Simulation summary

rev-vdW-DF2 predicts that CH2CHCHCH2-precovered Ru(0001) (2.0 CH2CHCHCH2 per nm²) with adsorbed CH2CH2OH (slab cell with a surface area of 1.02 nm²) has a minimum adsorbate–surface C–Ru distance of 2.17 Å, a minimum adsorbate–surface O–Ru distance of 2.28 Å, a longest C-H bond length in the adsorbate of 1.15 Å, an internal C-C bond length of the adsorbate of 1.52 Å, a length of the C–O bond in the adsorbed state of 1.46 Å and a length of the O–H bond in the adsorbed state of 0.99 Å.